LDA+SOC predicts that PdSn in Pnma has a density of electronic states g(E) within roughly 0.2 eV on either side of the Fermi level of 0.249 states/eV per atom.
PBE gives Ni2Ge3 in P-3m1 a density of electronic states g(E) within roughly 0.2 eV on either side of the Fermi level of 0.511 states/eV per atom.